Simulation summary

Formula & Symmetry & Theory & Formation energy per atom [eV/atom] \\
\hline
Sr2PbUS6 & R3 & r²SCAN+rVV10 & -1.61 \\
tetragonal Ni2MoV & P4/mmm, no. 123 & DFT (r2SCAN) & -0.09 \\
cubic Ir7Si & Fm-3m, no. 225 & DFT (r2SCAN) & -0.10 \\
tetragonal Rh2HfSc & P4/mmm, no. 123 & DFT (r2SCAN) & -0.99 \\
tetragonal Rh9CrV2 & P4/mmm, no. 123 & DFT (r2SCAN) & -0.32 \\
hexagonal Ni12Ce2As7 & P-6, no. 174 & DFT (r2SCAN) & -0.54 \\
tetragonal ScY2La9 & P4/mmm, no. 123 & DFT (r2SCAN) & 0.01 \\
trigonal CeTlCsCl6 & P-31c, no. 163 & r²SCAN+rVV10 & -2.08 \\
orthorhombic MgPoO3 & Pnma, no. 62 & DFT (r2SCAN) & -1.85 \\
trigonal Pd2AgTe3 & P-3m1, no. 164 & DFT (r2SCAN) & -0.27 \\
monoclinic PuMgF5 & C2/c, no. 15 & DFT (r2SCAN) & -3.95 \\
tetragonal Cu2MnSc3 & P4/mmm, no. 123 & DFT (r2SCAN) & -0.19 \\